Computed values

- amorphous In-Ga-Zn oxide (In:Ga:Zn = 10:1:1), metal with a share of the trapped electrons at an O vacancy (charge 0): LAK on r2SCAN geometries (remark: such values missed their lab check, which had only other elements; a learned potential made the glass; some sites may ionize in a larger cell; some sites include a lasting rearrangement of the glass) mean absolute nuclear quadrupole coupling constant C_Q of indium-115 across 42 sites where that atom is indium 201 MHz, min. absolute ¹¹⁵In QCC (C_Q, 42 In sites) 60 MHz, ¹¹⁵In nuclear quadrupole coupling constant C_Q (absolute value, maximum over 42 indium sites) 362 MHz, site-to-site variation in the absolute ¹¹⁵In quadrupole coupling constant C_Q (1σ, 42 indium sites) 79 MHz, mean magnitude of the ¹¹⁵In quadrupolar coupling constant C_Q over the 7 sites coordinated by 3 O 282 MHz, mean magnitude of the ¹¹⁵In quadrupolar coupling constant C_Q over the 24 sites coordinated by 4 O 191 MHz